Calculated properties

compound; space group; case; functional; remark; result
BGeSi₂; C2/m, monoclinic; -; r2SCAN; -; Fermi-surface average of v_F 8.963 10⁵ m/s
Nb2CrRu; Fm-3m; -; rSCAN; doubtful; Fermi-surface average of v_F 3.839 10⁵ m/s
Ag₂NiSn; P3m1, trigonal; -; PBEsol; doubtful; Fermi-surface average of v_F 5.766 10⁵ m/s
hcp Mg; P6₃/mmc, hexagonal; +2% biaxial strain in the (0001) plane; r2SCAN; -; Fermi-surface average of v_F 10.30 10⁵ m/s
AgAuNiSn; P3m1, trigonal; at 10 GPa; HSEsol; doubtful; Fermi-surface average of v_F 5.713 10⁵ m/s
SnGe; C2/m; -1.2% biaxial strain in the (010) plane; PBEsol; doubtful; Fermi-surface average of v_F 8.837 10⁵ m/s
MgSn3; Pm-3m; -; r2SCAN; doubtful; Fermi-surface average of v_F 8.476 10⁵ m/s
B2 CoGa; -; +2.4% uniaxial strain along [001]; r2SCAN; -; "Fermi-surface average of v_F 2.847 10⁵ m/s; ΔE vs. the undeformed cell 2.713 meV/atom; uniaxial stress σ (positive in tension) 2.256 GPa"